| crystal | case | theory | remark | result |
|---|---|---|---|---|
| α-cristobalite SiO2(101) with 4.9 single silanols per nm² | reaction Al-O-H* + Hf(NMe2)4 → Al-O-Hf(NMe2)3* + HNMe2 (next cycle's ligand exchange; following O-H* + AlMe3 → O-AlMe2* + CH4 and then O-AlMe2* + H2O → O-AlMe(OH)* + CH4 and then O-AlMe(OH)* + H2O → O-Al(OH)2* + CH4; the grafted Al is bonded to one O and one OH of the surface), 1.63 nm² cell | rev-vdW-DF2//r²SCAN+rVV10 | r2SCAN+rVV10 missed its lab check on barriers; a barrierless path may exist; a higher saddle may lie on the way; a lower path may exist; other bonds change too; the path ends above the lowest product, and the step's own rise may be far lower; the starting surface has a lower form | overall reaction barrier, maximum energy rise from any state to a subsequent state, including product desorption 1.49 eV |
| GaF3(01-12) at its fivefold site | ligand transfer F* + SiCl(CH3)3 → Cl* + SiF(CH3)3, which hands Cl to a top Ga atom (originally bonded to 5 F), 2.01 nm² cell | ωB97M-V//r²SCAN+rVV10 | r2SCAN+rVV10 missed its lab check on barriers; a lower path may exist; a more strongly bound state lies off this path; the ligand ends on another atom | overall activation energy with desorption included, taken as the largest climb from any state to a later one 0.91 eV |
| Cl-covered Ni(111) (4.8 Cl atoms per nm² on the terrace) | etch step *NiCl + *Cl → NiCl2(g) (the Ni is an adatom, and takes Cl from the terrace), 0.83 nm² cell | r²SCAN+rVV10 | not checked against measurements; another form of the site takes a further ligand with no barrier; the open-shell product is less sure; the saddle may be that of another motion | overall activation energy with desorption included, taken as the largest climb from any state to a later one 2.82 eV |
| chlorinated α-Al2O3(0001), with 5.1 terminal Cl and 5.1 bridging OH per nm² | reaction O-H* + SiH2(NEt2)2 → O-SiH2(NEt2)* + HNEt2 (first ligand exchange), 1.37 nm² cell | HSE06-D3(BJ)//r²SCAN+rVV10 | r2SCAN+rVV10 missed its lab check on barriers; the path ends above the lowest product, and the step's own rise may be far lower | overall reaction barrier, maximum energy rise from any state to a subsequent state, including product desorption 2.30 eV |
| (110) face of In₀.₅Ga₀.₅As with no preadsorbed species | etch step *Ga + *AsH2 + HF(g) → *Ga-F + AsH3(g) (HF turning AsH2 into AsH3, with its F going to Ga; once the site has reacted with 2 HF), 1.46 nm² cell | HSE06-D3(BJ)//r²SCAN+rVV10 | not checked against measurements; a better way to the gas may need less; a higher saddle may lie on the way; the alloy is an ordered stand-in; the saddle covers only a later part of the step | effective barrier (largest energy rise from an earlier to a later state along the pathway, including desorption) 1.54 eV |
| near-surface diffusion of atomic O into the Ru(101̄1) slab | 1.5 O atoms/nm², from its most stable site on the surface to that up to 2.15 Å deep | RPBE on rescaled rev-vdW-DF2 geometries | the same calculation in rev-vdW-DF2 missed its lab check | overall energy barrier without zero-point correction 3.28 eV |
| inward nitrogen diffusion at Al₃Ti(110) (Al-terminated) | 1.4 N atoms/nm², from its most stable site on the surface to that up to 2.15 Å deep | BEEF-vdW on rescaled rev-vdW-DF2 geometries | not checked against measurements | overall energy barrier without zero-point correction 1.15 eV |
| near-surface S out-diffusion in Cu(100) | 1.7 S atoms/nm², from its most stable site 2.15 to 4.3 Å deep to that on the surface | r²SCAN+rVV10 on rescaled rev-vdW-DF2 geometries | not checked against measurements; the saddle leads to a state with a displaced host atom | overall energy barrier without zero-point correction 0.13 eV |